formula & symmetry & case & functional & remark & substitution energy E$_{sub}$ [eV] \\
\hline
tantalum tin selenide (TaSnSe$_2$) & P$\bar{6}$m2, no. 187 & tin-site antimony, 1 of 9 replaced & HSE & doubtful & 0.2 \\
WAl5 & P6322 & Rh substituting for W, 1 in 8 & GGA-PBEsol & doubtful & -0.8 \\
Pb$_5$SnS$_3$Se$_3$ & Pmm2, no. 25 & sulfur-site nitrogen (site 1 of 3), 1 of 12 replaced & GGA-PBEsol & doubtful & 3.1 \\
gamma2-Mn5Al8 & R3m & Ti substituting for Al (next to 8 Al and 3 Mn), 1 in 16 & PET-OMat-S (machine-learned potential) & - & -0.6 \\
cesium beryllium chloride (CsBeCl$_3$) & C2/m, no. 12 & chlorine-site bromine (3-fold site), 1 of 18 replaced & SCAN+rVV10 & doubtful: it includes the strain energy of another functional's geometry & 0.5 \\
Hg$_2$GeSiP$_4$ & I$\bar{4}$, no. 82 & phosphorus-site carbon, 1 of 20 replaced & r2SCAN+rVV10+SOC & doubtful: it includes the strain energy of another functional's geometry & 2.6 \\
Hf3Ti2Ge3 & P63/mcm & Pb substituting for Ge, 1 in 12 & SevenNet-l3i5 (machine-learned potential) & - & 1.9 \\
half-Heusler TiPtGe & F-43m & Na substituting for Ge, 1 in 8 & AM05 & doubtful: it includes the strain energy of another functional's geometry & 4.1 \\
TlSbP$_2$S$_6$ & P2$_1$, no. 4 & thallium-site indium, 1 of 4 replaced & MACE-MPA-0 (machine-learned potential) & - & 0.3 \\
intermetallic MnFe$_2$Co$_2$Ni$_7$ & P4/mmm, no. 123 & cobalt-site platinum, 1 of 8 replaced & GGA-PBEsol & - & -0.4 \\
barium strontium tin oxide (BaSrSnO$_4$) & Cmcm, no. 63 & strontium-site silver, 1 of 6 replaced & vdW-DF-C09 & doubtful: it includes the strain energy of another functional's geometry & 7.3 \\
TaMo3Se7Te & P1 & P substituting for Se (site 1 of 7), 1 in 14 & rVV10 & - & 1.0 \\
TiNbWAl5 & P4/mmm & Fe substituting for W, 1 in 4 & MACE-MPA-0 (machine-learned potential) & - & -0.5 \\
In$_4$NP$_3$ & Pmm2, no. 25 & nitrogen-site silicon, 1 of 4 replaced & r2SCAN+D3(BJ)-ATM & - & 0.8 \\
Sc2BiSbTe6 & P1 & Y substituting for Sc (site 2 of 2), 1 in 6 & r2SCAN+D3(BJ) & - & -0.5 \\
c-boron nitride & - & boron-site indium, 1 of 27 replaced & MACE-MPA-0 (machine-learned potential) & - & 10.4 \\